Calculated properties

r2SCAN+D3(BJ)-ATM run on Sr₂ScBiO₆ (space group P2₁/c), (010) surface, d_slab = 8.7 Å finished: surface energy = 1.4 J/m2
EAM (force field) run on Ta₃Mo₂ (space group I4/mmm) (remark: without LO-TO splitting) finished: highest zone-center phonon frequency = 203 cm-1
r2SCAN run on SrNiCuSi (space group R3m) finished: lattice constant a = 4.056 Å, lattice constant c = 15.91 Å, density = 5.228 g/cm³, mean distance to the nearest neighbour = 2.523 Å, shortest distance between two atoms = 2.350 Å
HSE06 run on Ta2V2Si4As3P (space group I4mm) finished: density of states within about 0.4 eV of the Fermi level = 0.167 states/eV per atom, energy of mixing from TaVSi2As2 and TaVSi2P2 in the P4mm structure = 17.32 meV/atom
r2SCAN+SOC run on Pd₅Al₂ (space group C2/c), (001) surface, d_slab = 10.7 Å (remark: doubtful: it includes the strain energy of another functional's geometry) finished: surface energy = 1.7 J/m2
r2SCAN run on TiCrCl₆, 2D form finished: largest spin moment on one atom = 3.019 μB
PBEsol run on TiPdGe (space group F-43m), neutral Ti vacancy, 48-atom cell (remark: doubtful: the moment doesn't fit the electron count, so bands are partly filled on this k-mesh) finished: net spin moment of the cell = 1.126 μB, largest spin moment on one atom = 0.055 μB
PBEsol run on ruthenium dioxide (space group P4₂/mnm), Mn on the Ru site, substituted fraction x = 1/8 finished: density of states within about 0.4 eV of the Fermi level = 0.657 states/eV per atom, spin polarisation near the Fermi level = 3.56 %, largest spin moment on one atom = 2.199 μB